First-principles data

crystal	case	functional	IAO charge on Cr [e]	mean intrinsic atomic orbital charge per malonate ligand [e]	mean q_IAO per H₂O ligand [e]	IAO charge on the most positive H [e]	spin population at the Cr center
[Cr(C₃H₂O₄)₂(H₂O)₂]⁻(aq)	octahedral, quartet, ligand bound by 4 carboxyl O; ligand, in any protonation state: malonate	ωB97M-V/SMD//B3LYP-D4 with no outer waters	1.50	-1.41	0.16	0.440	2.91